Computed values

According to LDA, tetragonal Co3Ni2Si5 in P4/mmm, no. 123 (remark: doubtful: it includes the strain energy of another functional's geometry) has a formation energy of -0.49 eV per atom.
According to PBEsol, monoclinic TaPt2S4Te2 in C2/m, no. 12 has a formation energy of -0.38 eV per atom.
According to PBEsol, monoclinic La4Y2Ge3Se3 in Cm, no. 8 has a formation energy of -1.43 eV per atom.
According to PBEsol, Ga4Se3S2 in C2/m has a formation energy of -0.51 eV per atom.
According to PBEsol, VMoB2 in Cc has a formation energy of -0.73 eV per atom.
At the PET-OMat-S (machine-learned potential) level, hexagonal Hf2RuAl3 in P63/mmc, no. 194 shows a formation energy of -0.60 eV per atom.
According to LDA, tetragonal Sn7Si in P-4m2, no. 115 (remark: doubtful: it includes the strain energy of another functional's geometry) has a formation energy of 0.06 eV per atom.
According to HSE06, rhombohedral MgTi4Ag2Zn in R-3m, no. 166 (remark: doubtful) has a formation energy of 0.08 eV per atom.